DFT results

Crystal, Symmetry, Case, Theory, Result
monoclinic NbZrI₆, C2/m, -, r2SCAN+D3(BJ), density of states within about 0.4 eV of the Fermi level 0.689 states/eV per atom
IrRh2Pt, P4/mmm, "(110) surface, 9.6 Å film", TM, density of states within about 0.2 eV of the Fermi level 1.434 states/eV per atom